rMS-RPBEl run on Al₃Ti₉C₂N (P-3m1), -2.4% isotropic strain within the (10-10) plane finished: density of states within about 0.4 eV of the Fermi level = 0.708 states/eV per atom
LDA run on MoTiSiC₃ (P3m1) finished: density of states within about 0.4 eV of the Fermi level = 0.235 states/eV per atom